Calculated properties

gaseous Ta(SH)5, name: pentakis(sulfanyl)tantalum / binary-encounter-Bethe (BEB) theory on Hartree-Fock orbitals with an ωB97M-V threshold (remark: not checked against measurements; Hartree-Fock's electronic state may differ from DFT's) / total electron-impact ionization cross section at 10 eV 0.112 Å² / total electron-impact ionization cross section at 12 eV 1.23 Å² / total electron-impact ionization cross section at 15 eV 4.51 Å² / total electron-impact ionization cross section at 20 eV 10.4 Å² / total electron-impact ionization cross section at 30 eV 17.6 Å² / total electron-impact ionization cross section at 50 eV 22.6 Å²
gas-phase ion-pair formation e⁻ + MnCp(OH) → Mn(OH)⁺ + Cp⁻ + e⁻ / r²SCAN-D4//ωB97X-D3(BJ) (remark: not checked against measurements) / thermodynamic threshold energy at 0 K 8.96 eV
gas-phase reaction Al(C2H5)2Cp → AlH(C2H5)Cp + C2H4 / ωB97M-V//PBE0-D3(BJ) (remark: this method missed its lab check) / molar reaction enthalpy at 298 K 119.2 kJ/mol
PdSr2 (No. 62), structure optimized with r2SCAN, axes chosen so that c > a > b / HSE06 + Boltzmann transport with a constant relaxation time (remark: the same calculation in r2SCAN missed its lab check on Hall coefficients for a constant mean free path) / ordinary Hall coefficient for B ∥ a and ωcτ ≪ 1 at 295 K (RH < 0 for electrons) -8.21 ×10⁻¹⁰ m³/C / ordinary low-field Hall coefficient RH for B ∥ b at 295 K (negative for electrons) -7.35 ×10⁻¹⁰ m³/C / 295 K low-field ordinary Hall coefficient (B along c, electrons negative, holes positive) -15.7 ×10⁻¹⁰ m³/C / orientationally averaged weak-field ordinary Hall coefficient at 295 K -10.4 ×10⁻¹⁰ m³/C